Computed values

PBEsol on rescaled r²SCAN geometries run on Mo in Im-3m, freestanding 0.6-nm-diameter nanowire oriented along the [111] direction, 5 atoms per period finished: density of states at the Fermi level = 0.940 states/(eV atom)
r2SCAN run on Al in Fm-3m, freestanding 0.76-nm-diameter nanowire oriented along the [110] direction, 8 atoms per period (remark: another spin state competes) finished: density of states at the Fermi level = 0.649 states/(eV atom)
PBEsol on rescaled r²SCAN geometries run on MoSi2 (molybdenum silicide) in I4/mmm, unsupported (110) film with a thickness of 0.68 nm, made, slab of 3 atomic layers, ordered Cl adlayer (5.6 atoms/nm²) on the top surface finished: density of states at the Fermi level (per atom of the conductor) = 0.768 states/(eV atom)
PBEsol on rescaled r²SCAN geometries run on W in Im-3m, freestanding 0.6-nm-diameter nanowire oriented along the [110] direction, 8 atoms per period finished: density of states at the Fermi level = 1.43 states/(eV atom)
RPBE on rescaled r²SCAN geometries run on NiAl in Pm-3m, free-standing 3.04 nm thick (110) film, 15 atomic layers, with 8.6 O atoms/nm² adsorbed in an ordered layer on the top face finished: density of states at the Fermi level (per atom of the conductor) = 0.448 states/(eV atom)
PBEsol on rescaled r²SCAN geometries run on CoSi2 (cobalt silicide) in Fm-3m, unsupported (100) film with a thickness of 1.24 nm, made, 9 atomic layers, Si-terminated on both sides, ordered N adlayer of 7.1 atoms/nm² on the top surface finished: density of states at the Fermi level (per atom of the conductor) = 0.268 states/(eV atom)
LDA on PBEsol geometries run on a-TaSi2, liquid-quenched (remark: a learned potential made the glass) finished: density of states at the Fermi level = 0.41 states/(eV atom), energy above the P6222 crystal = 0.403 eV/atom
PBEsol + non-self-consistent spin-orbit coupling on rescaled r²SCAN geometries run on NbP (niobium phosphide) in I41md, freestanding 0.66-nm-diameter nanowire oriented along the [110] direction, modeled as a periodic Nb5P5 cell of 10 atoms (remark: partly reconstructed from the ideal cut) finished: density of states at the Fermi level = 0.498 states/(eV atom)
r²SCAN on PBEsol geometries run on HfN (hafnium nitride) in Fm-3m, S randomly substituted for N, 12.0 defects per 100 lattice sites, i.e. 24% of the N sublattice finished: density of states at the Fermi level = 0.33 states/(eV atom)
LDA on PBEsol geometries run on FeSi2 (iron silicide) in P4/mmm, randomly located iron vacancy defects (V_Fe), 6.2 defects per 100 lattice sites, i.e. 19% of the Fe sublattice finished: density of states at the Fermi level = 0.28 states/(eV atom)
LDA on PBEsol geometries run on TiSi (titanium silicide) in Pnma, Si randomly substituted for Ti, 6.2 defects per 100 lattice sites, i.e. 12% of the Ti sublattice (remark: many defects may have changed form on relaxing) finished: density of states at the Fermi level = 0.46 states/(eV atom)
r²SCAN on PBEsol geometries run on intermetallic Al3Sc in Pm-3m, random distribution of interstitial carbon, 5.8 for every 100 atomic sites of the perfect crystal finished: density of states at the Fermi level = 0.32 states/(eV atom)